Computed values

WC gives Mn2NiZnAl4 in Pmmm, #47 a N(E) within ~0.2 eV of E_F of 0.429 states/eV per atom, a spin polarization near the Fermi level of -1.89 % and a maximum local spin moment of 2.406 μB.

GGA-PBE gives NiCuAl2 in P4/mmm (+2% biaxial strain in the (001) plane, other dimensions held) a N(E) within ~0.2 eV of E_F of 0.255 states/eV per atom, a strain energy of 8.991 meV per atom and a ⟨σ_∥⟩ (tension positive) of 5.425 GPa.

r²SCAN predicts that Hf5CN4 in I4/m, #87 has a N(E) within ~0.2 eV of E_F of 0.256 states/eV per atom.

r2SCAN+rVV10 predicts that WNbP2Br2 in P-6m2, #187 ((0001) in-plane biaxial strain of -1.6%) has a N(E) within ~0.2 eV of E_F of 0.692 states/eV per atom.

r²SCAN predicts that ordered Si1.5Ge0.5C in P3m1, #156 has a N(E) within ~0.2 eV of E_F of 0.184 states/eV per atom.

GGA-PBE predicts that RuCoNiSi6 in Imm2, #44 has a N(E) within ~0.2 eV of E_F of 0.333 states/eV per atom.

WC predicts that TiAl in Cmmm, #65 has a N(E) within ~0.2 eV of E_F of 0.923 states/eV per atom.

LDA gives CrNiAs2Se6 in C2, #5 (under 8 GPa pressure) a N(E) within ~0.2 eV of E_F of 0.319 states/eV per atom, a spin polarization near the Fermi level of -9.16 % and a maximum local spin moment of 1.987 μB.